Within PBEsol, O diffusion along the Σ5 (001) twist grain boundary in bcc W (remark: the same calculation in r2SCAN missed its lab check) is found to have a segregation energy relative to the most stable site in bulk W (negative = favourable) of -3.10 eV.
O diffusion along the coincidence interface of W(001) with TiN(001) (8:9 surface unit cells, twist angle 45°, in-plane strain in TiN of -0.2% and -0.2%) was studied in RPBE (remark: the same calculation in r2SCAN missed its lab check; an idealized interface), where its segregation energy relative to the most stable site in bulk W (negative = favourable) equals -3.64 eV.